r2SCAN predicts that Ir7Si (space group Fm-3m) has an imaginary dielectric function ε2 (interband only) at 0.5 eV of 64, an imaginary dielectric function ε2 (interband only) at 0.75 eV of 64, an imaginary dielectric function ε2 (interband only) at 1 eV of 39, an imaginary dielectric function ε2 (interband only) at 1.25 eV of 35, an imaginary dielectric function ε2 (interband only) at 1.5 eV of 40 and an imaginary dielectric function ε2 (interband only) at 2 eV of 33. r2SCAN gives Ga₄ZnAg₃Ba₂ (space group P-4m2) an imaginary dielectric function ε2 (interband only) at 3 eV of 6.0 and an imaginary dielectric function ε2 (interband only) at 5 eV of 4.8. r2SCAN predicts that TiNbVW (space group F-43m) has an imaginary dielectric function ε2 (interband only) at 3 eV of 20 and an imaginary dielectric function ε2 (interband only) at 5 eV of 15. r2SCAN predicts that Sc₄B₃C₄ (space group Cmmm) has an imaginary dielectric function ε2 (interband only) at 0.5 eV of 20, an imaginary dielectric function ε2 (interband only) at 0.75 eV of 16, an imaginary dielectric function ε2 (interband only) at 1 eV of 12, an imaginary dielectric function ε2 (interband only) at 1.25 eV of 9.8, an imaginary dielectric function ε2 (interband only) at 1.5 eV of 9.1 and an imaginary dielectric function ε2 (interband only) at 2 eV of 8.8. r2SCAN gives Al₂PdNi (space group P4/mmm) an imaginary dielectric function ε2 (interband only) at 3 eV of 13 and an imaginary dielectric function ε2 (interband only) at 5 eV of 7.3. r2SCAN predicts that SnPt₂BaSb (space group P4/nmm) has an imaginary dielectric function ε2 (interband only) at 3 eV of 6.9 and an imaginary dielectric function ε2 (interband only) at 5 eV of 8.0. r2SCAN gives NiLa₂GeN (space group P2₁/m) an imaginary dielectric function ε2 (interband only) at 3 eV of 9.1 and an imaginary dielectric function ε2 (interband only) at 5 eV of 8.3. r2SCAN gives Pt₂Ca₃P₃ (space group Cmcm) an imaginary dielectric function ε2 (interband only) at 3 eV of 9.8 and an imaginary dielectric function ε2 (interband only) at 5 eV of 6.8. r2SCAN predicts that Sc₂TeSe (space group P-6m2) has an imaginary dielectric function ε2 (interband only) at 3 eV of 4.4 and an imaginary dielectric function ε2 (interband only) at 5 eV of 7.4. r2SCAN predicts that PtRhNi (space group Cmcm) has an imaginary dielectric function ε2 (interband only) at 3 eV of 12 and an imaginary dielectric function ε2 (interband only) at 5 eV of 5.1. r2SCAN gives Cu₂IrSc₆ (space group Immm) an imaginary dielectric function ε2 (interband only) at 0.5 eV of 57, an imaginary dielectric function ε2 (interband only) at 0.75 eV of 43, an imaginary dielectric function ε2 (interband only) at 1 eV of 32, an imaginary dielectric function ε2 (interband only) at 1.25 eV of 25, an imaginary dielectric function ε2 (interband only) at 1.5 eV of 26 and an imaginary dielectric function ε2 (interband only) at 2 eV of 21. r2SCAN predicts that GaCu₃ (space group I4/mmm) has an imaginary dielectric function ε2 (interband only) at 0.5 eV of 11, an imaginary dielectric function ε2 (interband only) at 0.75 eV of 9.3, an imaginary dielectric function ε2 (interband only) at 1 eV of 3.2, an imaginary dielectric function ε2 (interband only) at 1.25 eV of 3.0, an imaginary dielectric function ε2 (interband only) at 1.5 eV of 4.5 and an imaginary dielectric function ε2 (interband only) at 2 eV of 6.2. r2SCAN predicts that La2Ga3Si (space group Pmm2) has an imaginary dielectric function ε2 (interband only) at 0.5 eV of 11, an imaginary dielectric function ε2 (interband only) at 0.75 eV of 6.4, an imaginary dielectric function ε2 (interband only) at 1 eV of 12, an imaginary dielectric function ε2 (interband only) at 1.25 eV of 25, an imaginary dielectric function ε2 (interband only) at 1.5 eV of 34 and an imaginary dielectric function ε2 (interband only) at 2 eV of 16. r2SCAN predicts that AlIr₂Hf₂ (space group Immm) has an imaginary dielectric function ε2 (interband only) at 3 eV of 13 and an imaginary dielectric function ε2 (interband only) at 5 eV of 11. r2SCAN gives Bi₂Au₂Pd₃ (space group C2/m) an imaginary dielectric function ε2 (interband only) at 3 eV of 15 and an imaginary dielectric function ε2 (interband only) at 5 eV of 7.1. r2SCAN gives Sc2InAl (space group P4/mmm) an imaginary dielectric function ε2 (interband only) at 0.5 eV of 46, an imaginary dielectric function ε2 (interband only) at 0.75 eV of 40, an imaginary dielectric function ε2 (interband only) at 1 eV of 26, an imaginary dielectric function ε2 (interband only) at 1.25 eV of 17, an imaginary dielectric function ε2 (interband only) at 1.5 eV of 18 and an imaginary dielectric function ε2 (interband only) at 2 eV of 17. r2SCAN predicts that Pt4GaAl (space group Cmcm) has an imaginary dielectric function ε2 (interband only) at 3 eV of 13 and an imaginary dielectric function ε2 (interband only) at 5 eV of 7.3. r2SCAN predicts that Nb2PtAu (space group Cmmm) has an imaginary dielectric function ε2 (interband only) at 3 eV of 16 and an imaginary dielectric function ε2 (interband only) at 5 eV of 9.9. r2SCAN predicts that Ga₄AuPt (space group P4/mmm) has an imaginary dielectric function ε2 (interband only) at 0.5 eV of 55, an imaginary dielectric function ε2 (interband only) at 0.75 eV of 31, an imaginary dielectric function ε2 (interband only) at 1 eV of 22, an imaginary dielectric function ε2 (interband only) at 1.25 eV of 17, an imaginary dielectric function ε2 (interband only) at 1.5 eV of 12 and an imaginary dielectric function ε2 (interband only) at 2 eV of 8.8. r2SCAN+rVV10 gives HfAg₂Na₂Te₄ (space group C2/m) an imaginary dielectric function ε2 (interband only) at 3 eV of 5.8 and an imaginary dielectric function ε2 (interband only) at 5 eV of 9.9. r2SCAN gives La2Pt3CuZn4 (space group P-4m2) an imaginary dielectric function ε2 (interband only) at 0.5 eV of 86, an imaginary dielectric function ε2 (interband only) at 0.75 eV of 64, an imaginary dielectric function ε2 (interband only) at 1 eV of 38, an imaginary dielectric function ε2 (interband only) at 1.25 eV of 24, an imaginary dielectric function ε2 (interband only) at 1.5 eV of 21 and an imaginary dielectric function ε2 (interband only) at 2 eV of 11. r2SCAN predicts that Nb₃Ta₂B₆ (space group Cmmm) has an imaginary dielectric function ε2 (interband only) at 3 eV of 15 and an imaginary dielectric function ε2 (interband only) at 5 eV of 12. r2SCAN predicts that GaPtRh₆ (space group C2/m) has an imaginary dielectric function ε2 (interband only) at 0.5 eV of 195, an imaginary dielectric function ε2 (interband only) at 0.75 eV of 140, an imaginary dielectric function ε2 (interband only) at 1 eV of 104, an imaginary dielectric function ε2 (interband only) at 1.25 eV of 79, an imaginary dielectric function ε2 (interband only) at 1.5 eV of 57 and an imaginary dielectric function ε2 (interband only) at 2 eV of 30. r2SCAN gives ZrNiIn5 (space group P4/mmm) an imaginary dielectric function ε2 (interband only) at 0.5 eV of 55, an imaginary dielectric function ε2 (interband only) at 0.75 eV of 44, an imaginary dielectric function ε2 (interband only) at 1 eV of 27, an imaginary dielectric function ε2 (interband only) at 1.25 eV of 26, an imaginary dielectric function ε2 (interband only) at 1.5 eV of 31 and an imaginary dielectric function ε2 (interband only) at 2 eV of 24.